DFT results

ZnV8 [I4/mmm, tetragonal], +1% uniaxial strain along [100], other dimensions held
functional: r²SCAN
average nearest-neighbor distance ⟨d_NN⟩: 2.565 Å
shortest Zn–neighbor distance in the first coordination shell: 2.643 Å
distance from Zn to its farthest first-shell neighbor: 3.086 Å